Formula & Space group & Case & Theory & Remark & Surface energy per unit area [J/m²] \\
\hline
Ag2SiSe3 & P21/c & (010) surface, 10.3 Å film & r²SCAN+rVV10 & doubtful: it includes the strain energy of another functional's geometry & 0.38 \\
NbScSi & P4/nmm, No. 129 & (100) face, 7.7 Å thick film & PET-OMAD-S (machine-learned potential) & - & 1.98 \\